r2SCAN meta-GGA gives ZrRhGe (zirconium rhodium germanide) (space group P-62m) a nearest-neighbour Rh–Ge distance of 2.54 Å and a nearest-neighbour Zr–Ge distance of 2.79 Å.
HSE06 hybrid DFT gives C₆H₁₅BrN₂O₄ (space group P2₁) a theoretical energy band gap of 6.63 eV.
r2SCAN meta-GGA gives CuNiS2 (space group P-4m2) a plasma energy of 2.34 eV, a v_F,rms of 2.31 ×10⁵ m/s, a ρ_0 × λ of 22.1 ×10⁻¹⁶ Ω m², a smallest principal plasma frequency of 1.60 eV, a highest plasma frequency ω_p in any direction of 2.63 eV and a resistivity × MFP along the best axis of 17.8 ×10⁻¹⁶ Ω m².
r²SCAN+rVV10 predicts that K₆GaP₅ (potassium gallium phosphide) (space group Pmmn) has a m_e* of 0.44 mₑ.
r2SCAN meta-GGA predicts that La₂Pt₄CuSi₃ (lanthanum platinum copper silicide) (space group P-4m2) has an interband imaginary permittivity ε″ at 0.5 eV of 60, an interband imaginary permittivity ε″ at 0.75 eV of 43, an interband imaginary permittivity ε″ at 1 eV of 27, an interband imaginary permittivity ε″ at 1.25 eV of 21, an interband imaginary permittivity ε″ at 1.5 eV of 19 and an interband imaginary permittivity ε″ at 2 eV of 14.
r2SCAN meta-GGA predicts that CaPd2F11 (space group I4/mcm) has a number of 4d electrons per palladium atom in filled states of 7.4, an E_F-referenced center of mass of the occupied Pd 4d partial DOS of -3.88 eV, a number of 2p electrons per fluorine atom in filled states of 5.5 and an E_F-referenced center of mass of the occupied F 2p partial DOS of -2.51 eV.
r2SCAN meta-GGA gives RaPdO₃ (radium palladium oxide) (space group P6₃/mmc) a V/N of 15.6 Å3/atom.
r2SCAN meta-GGA gives the Sr-Cu-Zn-Ga compound Sr₂Cu₄ZnGa₃ (space group P-4m2) a N_4d(E_F) of Sr in states/(eV·Sr atom) of 0.61, a N_3d(E_F) of Cu in states/(eV·Cu atom) of 0.12, a N_3d(E_F) of Zn in states/(eV·Zn atom) of 0.010, a N_4s(E_F) of Ga in states/(eV·Ga atom) of 0.052 and a N_4p(E_F) of Ga in states/(eV·Ga atom) of 0.74.